Calculated properties

With LDA (VWN), we obtain for delta-AuSn [P6₃/mmc, hexagonal] a near-Fermi-level density of states (DOS, window half-width ≈ 0.2 eV) of 0.330 states/eV per atom and an average Fermi velocity of 11.56 10⁵ m/s. Calculations on HfAu₂In [P4/mmm, tetragonal] with DFT-LDA yield a near-Fermi-level density of states (DOS, window half-width ≈ 0.2 eV) of 0.662 states/eV per atom and an average Fermi velocity of 5.042 10⁵ m/s.